DFT results

Calculations on Ga2TeSeS (Cc) with r2SCAN+rVV10 yield an electron DOS effective mass of 0.20 m0, an effective conduction band density of states (300 K) of 2.2e+18 cm^-3, an energy separation to the next conduction band of 0.36 eV, a hole mass of 0.93 m0, a density-of-states mass m_d* for holes of 1.7 m0 and an effective density of states at the valence band edge at 300 K of 5.5e+19 cm^-3.
Calculations on ScSe₂Br₂ (P-1, #2) with r2SCAN+rVV10 yield a cell volume per atom of 29.1 Å3/atom.
Calculations on SrPd₃Zn₉ (C2/m, #12) with r²SCAN yield an absorption cross section per particle volume (C_abs/V) for a small sphere immersed in water, 400 to 700 nm of 22 μm²/μm³ and an absorption cross section per particle volume (C_abs/V) for a small sphere immersed in water, 700 to 1350 nm of 2.7 μm²/μm³.
With r2SCAN+rVV10, we obtain for Fe₄TeSe₃ (Amm2, #38) a Fe 3d orbital occupancy per atom of 6.6, a DOS-weighted average of E − E_VBM over occupied Fe 3d states of -3.13 eV, a Te 5s orbital occupancy per atom of 1.9, a DOS-weighted average of E − E_VBM over occupied Te 5s states of -11.73 eV, a Te 5p orbital occupancy per atom of 4.5 and a DOS-weighted average of E − E_VBM over occupied Te 5p states of -3.26 eV.
Calculations on RuIrZn (I4mm, #107) with r²SCAN yield an optical dielectric constant (real part, 633 nm) of 0.67 and an ε_2 at 633 nm of 32.
Calculations on Cs₂PoI₆ (Fm-3m, #225) with r2SCAN shifted to the HSE06 gap+SOC yield an α_dir(589 nm) of 33 per μm and a theoretical maximum power conversion efficiency of a 0.5 μm thick solar cell from direct absorption of 29.0 %.
With r²SCAN, we obtain for BaRhIn₃Sn (Pmma, #51) a reflectance (λ = 450 nm) of 54 %, a reflectance (λ = 550 nm) of 59 %, a reflectance (λ = 633 nm) of 60 % and a reflectance (λ = 650 nm) of 60 %.
With r2SCAN+rVV10, we obtain for C13H11ClO4 (P-1) a Bader volume averaged over C sites of 9.0 Å3, a Bader volume averaged over H sites of 6.0 Å3, a Bader volume averaged over O sites of 16.7 Å3 and a Bader volume averaged over Cl sites of 27.7 Å3.
Calculations on Na₃YPa₂Te₆ (C2/m, #12) with r2SCAN+rVV10 yield an Y 4d partial density of states at the Fermi level per eV per Y atom of 0.95, a Pa 6d partial density of states at the Fermi level per eV per Pa atom of 0.38, a Pa 5f partial density of states at the Fermi level per eV per Pa atom of 2.19, a Te 5s partial density of states at the Fermi level per eV per Te atom of 0.003 and a Te 5p partial density of states at the Fermi level per eV per Te atom of 0.037.
Calculations on Ba2Pd4AgIn3 (P-4m2) with r²SCAN yield a spectral extent of optical hyperbolicity of 0.00 eV and an average interband contribution to Im(ε) in the 800–2500 nm range of 34.
With r2SCAN+U, we obtain for CaLa2VO6 (P21/c) a C46 of 5.1 GPa.
With r²SCAN, we obtain for K3Ca2H7 (I4/mmm) an electron band mass of 0.85 m0.
Calculations on PtGeSe (P2₁/c, #14) with r²SCAN yield a Pt 5d partial density of states at the Fermi level per eV per Pt atom of 0.004, a Ge 4s partial density of states at the Fermi level per eV per Ge atom of 0.002, a Ge 4p partial density of states at the Fermi level per eV per Ge atom of 0.002 and a Se 4p partial density of states at the Fermi level per eV per Se atom of 0.004.
Calculations on Ca₂Zn₃Al (Fmmm, #69) with r²SCAN yield a plasma energy of 4.94 eV, an RMS Fermi velocity of 6.22 ×10⁵ m/s, a ρ_0λ product of 13.8 ×10⁻¹⁶ Ω m², a minimum plasma frequency of 4.53 eV, a max. plasma freq. of 5.49 eV and a resistivity–mean free path product along the best axis of 12.2 ×10⁻¹⁶ Ω m².
Calculations on Ti₄Co₃Ir (R-3m, #166) with r²SCAN yield a spontaneous magnetization of 0.38 T and a spin polarization P at the Fermi energy of 72 %.
Calculations on CaPt5As (P4/mmm) with r²SCAN yield an average partial charge on calcium by Bader partitioning of 1.35 e, an average partial charge on platinum by Bader partitioning of -0.36 e and an average partial charge on arsenic by Bader partitioning of 0.47 e.
With r2SCAN+rVV10, we obtain for K₆GaAs₃ (P2₁/m, #11) an average partial charge on potassium by Bader partitioning of 0.73 e, an average partial charge on gallium by Bader partitioning of 0.39 e and an average partial charge on arsenic by Bader partitioning of -1.59 e.
With r2SCAN+rVV10, we obtain for Rb₃Sm₂TbTe₆ (C2/m, #12) a ΔE(VB1–VB2) of 0.00 eV.
Calculations on RbZnBe₃F₉ (P-6c2, #188) with r²SCAN yield a modulus of elasticity in shear of 23.6 GPa, an elastic modulus (E) of 61.7 GPa, a Poisson ratio of 0.31, a calculated density of 3.10 g cm⁻³, an incompressibility K of 53.2 GPa and an elastic anisotropy index Aᵁ of 0.01.
Calculations on SnGeMoO₆ (P4₂nm, #102) with r²SCAN yield a Ge–O nearest-neighbor distance of 1.90 Å, a Mo–O nearest-neighbor distance of 2.00 Å and a Sn–O nearest-neighbor distance of 2.04 Å.
With r2SCAN+rVV10, we obtain for Ag2MgSnSe4 (I-4) a C11 of 61.8 GPa, a C12 of 47.6 GPa, a C13 of 46.2 GPa, a C33 of 58.2 GPa, a C44 of 15.9 GPa and a C66 of 19.2 GPa.
Calculations on Zr₂AsTe (P6₃/mmc, #194) with r²SCAN yield a Zr–As nearest-neighbor distance of 2.66 Å and a Zr–Te nearest-neighbor distance of 3.03 Å.
Calculations on Mn4FeCo10Ga5 (R-3m) with r²SCAN yield a Mn 3d partial density of states at the Fermi level per eV per Mn atom of 0.47, a Fe 3d partial density of states at the Fermi level per eV per Fe atom of 0.21, a Co 3d partial density of states at the Fermi level per eV per Co atom of 0.75, a Ga 4s partial density of states at the Fermi level per eV per Ga atom of 0.024 and a Ga 4p partial density of states at the Fermi level per eV per Ga atom of 0.19.
With r²SCAN, we obtain for Mg₃ZnIn (C2/m, #12) a ħω_p (intraband, unscreened) of 7.35 eV, a minimum Drude plasma frequency over polarization directions of 6.97 eV, a position of the lowest plasmon resonance of 11.43 eV, a localized surface plasmon resonance quality factor −ε_1/ε_2 at 633 nm of 1.8, an α_s (opaque sample) of 14 % and a daylight transmission at 10 nm thickness of 15 %.